Computed values

r2SCAN+rVV10 run on CoTeO3 (001) (Pnma, No. 62), 10.5 Å film (remark: not the ground state) finished: ionization energy = 5.19 eV
DFT-r2SCAN run on VW2GeSi5 (I4mm, No. 107), substitutional tantalum impurity at the vanadium site (Ta_V), 1 in 4 finished: substitutional energy = 0.17 eV
DFT-HSE06 run on La2PdAl6, thin film exposing the (10-10) face, about 10 Å thick (on the ordered crystal's own axes), with In for the outermost Al finished: DOS near EF (about ±0.2 eV) = 0.352 states/eV per atom
DFT-PBEsol run on Ca4AlSn3 (101) (I4/mcm, No. 140), 5.3 Å film finished: DOS near EF (about ±0.2 eV) = 0.635 states/eV per atom
AM05 run on Sc2HfGe2 (100) (P4/mbm, No. 127), 7.1 Å film finished: vacuum work function = 3.07 eV
DFT-r2SCAN run on MgCo2P2 (I4/mmm, No. 139), substitutional calcium impurity at the magnesium site (Ca_Mg), 1 in 5 finished: cell length a = 3.740 angstrom, unit cell dimension c = 9.105 angstrom, mean distance between the dopant and its 16 nearest neighbours = 2.926 angstrom, volumetric strain based on volume per atom = 1.744 %
r2SCAN+SOC run on Sr4Pt2Cd6Al5Ga3 (Fmm2, No. 42) (remark: doubtful: it includes the strain energy of another functional's geometry) finished: mixing enthalpy with respect to P-4m2 Sr2PtCd3Ga4 and P-4m2 Sr2PtCd3Al4 = -4.299 meV/atom
DFT-r2SCAN run on HfZrNbN2 (R3m, No. 160) finished: cell length a = 3.191 angstrom, unit cell dimension c = 23.00 angstrom
DFT-PBEsol run on TiRu3Al2, thin film exposing the (010) face, about 13 Å thick ({110} on the underlying cubic axes), with Ag for the outermost Al finished: vacuum work function = 4.81 eV
DFT-r2SCAN run on PdCu6Zn (P-6m2, No. 187), substitutional platinum impurity at the palladium site (Pt_Pd), 1 in 6 finished: substitutional energy = -0.26 eV
DFT-PBEsol run on Cr4Ga (101) (I4/m, No. 87), 7.9 Å film finished: DOS near EF (about ±0.2 eV) = 0.749 states/eV per atom
BLYP run on LaRuGe3 (I4mm), (100) surface, 8.8 Å film (remark: doubtful: it includes the strain energy of another functional's geometry) finished: surface formation energy = 0.65 J/m2